With WC, we obtain for a sheet of MoS2 (two layers, turned 180°, S over Mo) a theoretical direct band gap of 1.751 eV.

Calculations on a two-dimensional structure of ordered In₀.₅Ga₀.₅Se₀.₅Te₀.₅ (bilayer, parallel stacking, Se over Te) with PBE0@PBE yield a theoretical direct band gap of 1.418 eV.

Calculations on a two-dimensional structure of BiSbSe₃ (bilayer, parallel stacking, Se over Sb) with LDA yield a theoretical direct band gap of 0.486 eV.

Calculations on a sheet of Tl2O (two layers, turned 180°, Tl over Tl) with PBE+D3(BJ) yield a theoretical direct band gap of 0.485 eV.

With HSE03, we obtain for a two-dimensional structure of SnSiCS (parallel bilayer, Sn-on-Sn stacking) a theoretical direct band gap of 0.500 eV.

Calculations on a two-dimensional structure of indium monotelluride (bilayer, 0° twist, Te at the hollow site) with HSE06@PBE yield a theoretical direct band gap of 1.623 eV.

Calculations on a sheet of BN with PBE+D2 yield a theoretical direct band gap of 4.696 eV.

Calculations on a sheet of InGaS2 (two layers, turned 180°, S over Ga) with LDA yield a theoretical direct band gap of 1.236 eV.